DFT results

formula & symmetry & system & functional & remark & ⁴⁷Ti QCC [MHz] & quadrupole asymmetry parameter \\
\hline
HfO$_2$ (hafnia) & Pca2$_1$ & Ti–F defect pair (Ti$_{\mathrm{Hf}}$–F$_{\mathrm{O}}$), charge 0, spin 1/2, on the O site with 3 Hf at a mean 2.10 Å, about C1 symmetry, nucleus: Ti with 6 O at 2.04 to 2.39 Å and 1 F at 2.15 Å, part of the defect and with the most spin & DFT-HSE06 & not checked against measurements; the electron may be partly the host's own & 52.1 & 0.35 \\